At the DFT (LDA) level, Pb4TeS3 (Pm-3m) (remark: doubtful: the cell and its end members may not have kept one structure) shows an energy of mixing from PbS and PbTe in the Fm-3m structure of 76.58 meV/atom.